## C₂N₃Nb₂Ta₃ (space group P3m1), Zr_{Ta} defect (site 1 of 3), 1 of 12 replaced
r2SCAN+SOC results
remark: doubtful: it includes the strain energy of another functional's geometry
substitution energy: 0.35 eV

## B₂CaLaNi₆Pt₂ (space group P6/mmm), La_{Pt}⁰ defect, 36-atom supercell
r2SCAN+rVV10 results
density of states within about 0.4 eV of the Fermi level: 0.389 states/eV per atom

## CdCl₃FRb₂ (space group Immm)
r²SCAN results
volume: 27.6 Å³/atom

## S₃SeZn₄ (space group P6₃mc), Bi_{Se} defect, 1 of 6 replaced
LDA results
remark: doubtful: the k-mesh, or the interpolation on it, may be too coarse
net spin moment of the cell: 0.000 μB
largest spin moment on one atom: 0.000 μB

## Cd3Hg2S4Se (space group I-4m2), (100) surface, 6.3 Å film
HSE06 results
surface energy: 0.34 J/m2

## MgZrPd₂ intermetallic (space group P4/mmm), (1 1 0) surface, thickness t = 4.5 Å
HSE06 results
remark: doubtful: it includes the strain energy of another functional's geometry
surface energy: 1.21 J/m2

## InMnI₃ (indium manganese iodide) (space group C2/m), (0 0 1) surface, thickness t = 10.6 Å
optB88-vdW results
remark: not the ground state
largest spin moment on one atom: 4.368 μB

## RbK₃ZnP₂ (rubidium potassium zinc phosphide) (space group R3m)
PET-MAD-S 1.6 (machine-learned potential) results
bulk modulus: 18 GPa

## MgLaSn (space group P4/nmm), neutral C interstitial, 24-atom cell
HSE06 results
density of states within about 0.4 eV of the Fermi level: 0.481 states/eV per atom

## In6AlPAs6 (space group Imm2), S substituting for As (site 3 of 3), 1 in 12
vdW-DF3-opt2 results
substitution energy: -0.25 eV

## SrYAu2Zn2 (space group P-3m1), (11-20) surface, 4.5 Å film
r²SCAN results
work function: 3.58 eV

## Mo₇RuN₈ (molybdenum ruthenium nitride) (space group P3m1), C_{N} defect (site 4 of 4), 1 of 16 replaced
PET-MAD-S 1.6 (machine-learned potential) results
substitution energy: 1.07 eV

## VSi₂ (vanadium silicide) (space group P3₂12), Zn_{Si} defect, 1 of 18 replaced
AM05 results
density of states within about 0.4 eV of the Fermi level: 0.462 states/eV per atom

## TaMn4Rh (space group F-43m), Ni substituting for Rh, 1 in 4
HSE06 results
remark: doubtful: the cell isn't fully relaxed
density of states within about 0.4 eV of the Fermi level: 0.676 states/eV per atom

## CN₆NbW₆ (space group P3m1)
r2SCAN+rVV10 results
density of states within about 0.4 eV of the Fermi level: 0.415 states/eV per atom

## Sr₂PdO₄ (strontium palladium oxide) (space group Pbam), (0 1 0) surface, thickness t = 4.9 Å
r²SCAN results
electron affinity: 2.83 eV

## Pd₂In₃ intermetallic (space group P-3m1), Y_{Pd} defect, 5.56% Y doping
optB88-vdW results
density of states within about 0.4 eV of the Fermi level: 0.346 states/eV per atom

## CaIn₂Te₄ (calcium indium telluride) (space group Cccm), Bi_{Te} defect (site 2 of 2), 1 of 16 replaced
LDA results
calculated gap between filled and empty levels: 0.064 eV

## LaRhPdSi₂ (lanthanum rhodium palladium silicide) (space group I-4m2), (1 0 0) surface, thickness t = 6.2 Å
r²SCAN results
density of states within about 0.2 eV of the Fermi level: 0.637 states/eV per atom

## Al₃As₂P (0 1 0) surface (space group Imm2), thickness t = 17.9 Å
WC results
electron affinity: 4.39 eV

## LaPdBi2 (space group P4/nmm), (100) surface, 9.3 Å film
r²SCAN results
surface energy: 0.70 J/m2

## In₄S₃Se₅Zn₂ (space group Pm)
r2SCAN+D3(BJ) results
remark: doubtful: it includes the strain energy of another functional's geometry
energy of mixing from ZnIn2S4 and ZnIn2Se4 in the R3m structure: 2.683 meV/atom

## LaLuO₃ (lanthanum lutetium oxide) (space group R-3), (0001) surface, thickness t = 10.2 Å
r²SCAN results
surface energy: 1.03 J/m2

## PdNi2Se2 (space group C2/m), neutral Pd vacancy (site 1 of 3), 40-atom cell, from the pure elements
PET-OMat-S (machine-learned potential) results
defect formation energy: 0.40 eV

## Zn₂In₂O₅ (zinc indium oxide) (space group R3m), (11-20) surface, thickness t = 5.2 Å
PBEsol results
ionization energy: 5.45 eV

## YSc₂S₃ (yttrium scandium sulfide) (space group P-3m1), (10-10) surface, thickness t = 9.6 Å
HSE06 results
work function: 3.67 eV

## Bi3InSe6 (space group P21/m), Cd substituting for Bi (site 1 of 3), 16.7% Cd
r²SCAN results
remark: doubtful
net spin moment of the cell: 0.397 μB
largest spin moment on one atom: 0.115 μB

## Cr₈Ru₅ intermetallic, (10-11) slab, ≈8 Å thick, Cr → Mo substitution at the outermost Cr sites
HISS results
work function: 4.38 eV

## wolframite-type NiO₄W, Pb_{Ni} defect, 1 of 4 replaced
PBEsol results
remark: not the ground state
net spin moment of the cell: 6 μB
largest spin moment on one atom: 1.563 μB

## Hf₆RhSn₂ intermetallic (space group P-62m), Sc_{Hf} defect (13-fold site), 1 of 18 replaced
r²SCAN results
density of states within about 0.4 eV of the Fermi level: 0.766 states/eV per atom

## HfGe₂ (hafnium germanide) (space group C2/c), Ga_{Ge} defect (6-fold site), 1 of 20 replaced
GAM results
density of states within about 0.4 eV of the Fermi level: 0.284 states/eV per atom

## ScNi₄Ga intermetallic (space group F-43m), Co_{Ni} defect, 1 of 16 replaced
r2SCAN+rVV10 results
substitution energy: 0.61 eV